{"compound": "BaTiO3 (perovskite)", "system": "R3m phase, no external stress", "method": "r2SCAN+rVV10", "remark": "not checked against measurements", "average Ba bond length [Å]": 2.829, "effective CN of Ba atoms": 11.9, "average Ti bond length [Å]": 1.952, "effective CN of Ti atoms": 5.1}